Computed values

YbAg (Pm-3m); r2SCAN; interband ε2 (0.5 eV): 96; interband ε2 (0.75 eV): 53; interband ε2 (1 eV): 15; interband ε2 (1.25 eV): 11; interband ε2 (1.5 eV): 7.7; interband ε2 (2 eV): 7.8